Within RPBE, Ga diffusion along the coincidence interface of Rh(111) with O-terminated α-quartz SiO2(0001) (13:4 coincidence cell, rotation angle 13.9°, SiO2 strained by -1.5% and -1.5%) (remark: the same calculation in r2SCAN missed its lab check; an idealized interface) is found to have a ΔE_sub of Ga relative to the most stable Ga state there of 0.38 eV, an energy of the Ga–vacancy pair on the Rh lattice sites above the Ga ground-state configuration there of 0.00 eV and an energy of interstitial or interstitialcy Ga above the most favourable Ga configuration there of 0.55 eV.